When PdIrLa$_{2}$P$_{2}$O$_{2}$ (P-4m2) is calculated with DFT-r2SCAN, the lanthanum 5d density of states at the Fermi energy per eV per lanthanum atom is 0.18, the lanthanum 4f density of states at the Fermi energy per eV per lanthanum atom is 0.050, the iridium 5d density of states at the Fermi energy per eV per iridium atom is 1.18, the palladium 4d density of states at the Fermi energy per eV per palladium atom is 0.50, the phosphorus 3p density of states at the Fermi energy per eV per phosphorus atom is 0.54 and the oxygen 2p density of states at the Fermi energy per eV per oxygen atom is 0.030.